Simulation summary

crystal; space group; system; theory; remark; substitution energy E_sub [eV]
BaPd2Al3; P6/mmm; Cu substituting for Pd, 1 in 12; PET-OMat-S (machine-learned potential); -; 1.10
CuNb2Se6; -; Sb substituting for Se (site 2 of 3) in a sheet, 1 in 18; MACE-MPA-0 (machine-learned potential); -; 0.98
B2 RuAl; Pm-3m; Lu substituting for Ru, 1 in 16; HSE06; -; 0.73
thortveitite-type indium pyrosilicate; -; point defect Au_In, 1 in 6; vdW-DF-C09; doubtful: it includes the strain energy of another functional's geometry; 5.86
CsNaTiO3; Cmcm; Br substituting for O (6-fold site), 1 in 24; HSE06; -; 3.09
Ga7Te10; R32; In substituting for Ga (site 1 of 3), 1 in 14; HSE06; doubtful: it includes the strain energy of another functional's geometry; 0.00
CuI2O6; P21; point defect N_O (site 3 of 6), 1 in 24; PBEsol; doubtful; 3.79
Y2PtN2; I4/mmm; point defect C_N, 1 in 10; MACE-MPA-0 (machine-learned potential); -; 2.31
Hf3Ti7Ga3Sb3; P-62m; point defect Ge_Sb, 1 in 6; WC; doubtful: it includes the strain energy of another functional's geometry; -0.62
CaGe2P2; R-3m; point defect Sn_Ge, 1 in 14; LDA; doubtful: it includes the strain energy of another functional's geometry; -0.05
V6Cr5Al; C2/m; point defect Ti_V (next to 1 Al, 7 Cr and 6 V), 1 in 12; r2SCAN; -; 0.36
C11b Cr2Al; I4/mmm; point defect Lu_Cr, 1 in 18; r2SCAN; doubtful; 2.38
6R-tantalum(IV) selenide; R3m; point defect Pb_Ta (site 2 of 2), 1 in 8; rMS-RPBEl; doubtful: it includes the strain energy of another functional's geometry; 3.74
Ba2Nb5O9; P4/mmm; point defect Ca_Ba, 1 in 4; HSE06; -; 0.82
HfTa2AlC2; P63/mmc; point defect B_C, 1 in 16; PBEsol; -; 0.62
L12 Pt3In; Pm-3m; Cu substituting for Pt, 1 in 24; SevenNet-l3i5 (machine-learned potential); -; 0.12